O8 Pd4 Sr1 (R-3m, no. 166), +3% (0001) biaxial strain, out-of-plane dimension fixed | GGA-PBEsol | E_strain: 20.02 meV atom⁻¹ | average in-plane normal stress (+ tensile, − compressive): 7.115 GPa
Ge1 La2 Lu2 O1 Si1 (Cmcm, no. 63) | HSE (remark: doubtful: it includes the strain energy of another functional's geometry) | formation energy per atom: -1.48 eV/atom